Calculated properties

Calculations on a C3≡Si• dangling bond near the SiO2/4H-SiC polar-face interfaces, model 3 (0.6 Å into the 4H-SiC from interface 1, the Si face, (0001), of 4H-SiC against SiO2, total charge 0, reaction: Si• + NH3 → Si-NH2 + H) with HISS + transition-state theory with a kT/h prefactor (remark: one path at one site in one model; the dangling bond's spin starts on another atom; the bonds that change differ from those named; the released atom ends up bonded, not free; not checked against measurements) yield a log10 of the zero-point-corrected forward rate per second (at 125 °C) of 5.2, a log10 of the zero-point-corrected forward rate per second (at 400 °C) of 8.6, a log10 of the zero-point-corrected reverse rate per second (at 125 °C) of -11.7 and a log10 of the zero-point-corrected reverse rate per second (at 400 °C) of -1.4.